DFT results

When rhombohedral Al6PAs5 [R3] (fixed Ga6PAs5 cell) is calculated with HSE06, the onset of strong absorption (10 per μm) is 3.666 eV, the reflectance at 589 nm is 24.71 %, the refractive index at 589 nm is 2.977, the extinction coefficient at 589 nm is 0.000, the refractive index at 193 nm is 1.895 and the extinction coefficient at 193 nm is 2.994.
We ran HSE06+D3 on monoclinic SbSe2 [C2/m] (+2% (001) biaxial strain) and found that its computed smallest direct gap is 1.529 eV, its energy relative to the unstrained cell is 3.040 meV/atom and its mean in-plane stress, positive in tension is 0.791 GPa.
We ran vdW-DF-C09 on tetragonal Cs2TaBr4I2 [I4/mmm] (remark: doubtful: it includes the strain energy of another functional's geometry) and found that its formation energy is -1.6 eV/atom.
We ran LDA (VWN) on cubic HoMn2 intermetallic [Fd-3m] (remark: doubtful) and found that its magnetic moment is 1.0 μB/atom. As measured, HoMn2 (C15 cubic Laves, Fd-3m) has a saturation moment per atom of 2.15 μB (4 K, net of Ho and Mn sublattices, neutron profile refinement).